crystal & symmetry & case & method & remark & result & experimental value \\
\hline
zinc-blende InP & F$\bar{4}$3m & sheared by +3.6% between the [001] and [110] axes & HSE06 & - & computed E$_{g}$ (direct) 1.231 eV; strain energy per atom 4.887 meV atom⁻¹; shear stress 1.692 GPa & unstrained InP (F-43m): band gap 1.35 eV (300 K) \\
Rh2CuGa & Fm-3m & - & r²SCAN & - & atomic volume 13.1 Å³/atom & - \\
ZnCd3SSeTe2 & Cm, no. 8 & - & revPBE0 & - & G$_{H}$ 17.97 GPa; Hill Young's modulus E$_{H}$ 47.67 GPa; maximum phonon frequency at Γ (simulation cell) 257.9 cm^-1; formation energy referenced to the I$\bar{4}$2m phases of Cd$_{4}$SSeTe$_{2}$ and Zn$_{4}$SSeTe$_{2}$ 4.073 meV atom⁻¹; ν$_{H}$ 0.327; longitudinal wave velocity of the polycrystalline aggregate 3.624 km/s & - \\
SrAg$_{2}$P$_{4}$ & I4/mmm & - & GGA-PBEsol & - & bulk modulus K 73 GPa & - \\
Zr3C2S & P63/mmc & - & GGA-PBEsol & - & lowest zone-center optical phonon frequency (negative if imaginary) 77.27 cm^-1; phonon resistivity ρ$_{ph}$ perpendicular to c at T = 300 K 15.39 μΩ cm; c-axis ρ$_{e}$-ph at 300 K 27.56 μΩ cm; electron-phonon coupling parameter 0.158; electronic mean free path at T = 300 K 18.15 nm & - \\
Cu$_{4}$MnSe$_{4}$ & I$\bar{4}$2m & pressurized to 4 GPa & HSE06 & - & atomic volume 18.9 Å³/atom & - \\
BaMnZnF6 & P312 & - & PBEsol+U & doubtful & reciprocal of the direction-averaged inverse hole effective mass 7.418 m₀ & - \\
trigonal BaSi2 & P-3m1 & -0.8% uniaxial strain along [11-20] & LDA+SOC & - & N(E) within ~0.2 eV of E$_{F}$ 0.329 states/eV per atom; avg. Fermi velocity v$_{F}$ 5.789 10⁵ m/s & - \\
Ti$_{2}$Mo$_{2}$C$_{3}$ & C2/m & at the lattice parameters of Ti$_{2}$Cr$_{2}$C$_{3}$ & r²SCAN & - & lowest zone-center optical phonon frequency (negative if imaginary) 172.9 cm^-1 & - \\
V6In2N & Fm-3m & - & r2SCAN-L & - & N(E) within ~0.2 eV of E$_{F}$ 0.975 states/eV per atom & - \\
CaCo$_{2}$SiSn & I4mm & - & GGA-PBEsol & - & N(E) within ~0.2 eV of E$_{F}$ 0.452 states/eV per atom; G$_{H}$ 58.10 GPa; Hill Young's modulus E$_{H}$ 146.1 GPa; elastic stiffness coefficient c$_{11}$ 175.5 GPa; elastic stiffness coefficient c$_{12}$ 71.02 GPa; elastic stiffness coefficient c$_{13}$ 69.38 GPa & - \\
NbVAu$_{2}$ & P4/mmm & +0.75% biaxial strain parallel to (110) & r²SCAN & - & cell parameter a 3.944 Å; unit-cell edge length c 4.214 Å; ρ 13.63 g/cc; mean nearest-neighbor separation 2.764 Å; shortest center-to-vertex distance in the V coordination polyhedron 2.764 Å; longest V bond length in the first coordination shell 2.886 Å & - \\
Na2TlPSe4 & I-42m & - & HSE12s & doubtful & reciprocal of the direction-averaged inverse hole effective mass 0.693 m₀ & - \\
Sr$_{2}$GeO$_{4}$ & I4/mmm & +2% biaxial (001) strain at constant perpendicular cell length & r²SCAN & - & static k value 21.4 & - \\
Ir$_{2}$ZnAl & P4/mmm & - & GGA-PBEsol & - & elastic stiffness coefficient c$_{13}$ 180.6 GPa; elastic stiffness coefficient c$_{33}$ 358.9 GPa; elastic stiffness coefficient c$_{44}$ 139.0 GPa; ν$_{H}$ 0.290; longitudinal wave velocity of the polycrystalline aggregate 5.197 km/s; polycrystalline transverse sound velocity 2.827 km/s & - \\
Sc$_{2}$RhPd & Fm$\bar{3}$m & - & GGA-PBEsol & - & N(E) within ~0.2 eV of E$_{F}$ 0.556 states/eV per atom; avg. Fermi velocity v$_{F}$ 5.940 10⁵ m/s; direction-averaged Drude plasma frequency 5.744 eV; mean ρ$_{0}$ × λ over crystal directions 9.445 10⁻¹⁶ Ω m² & - \\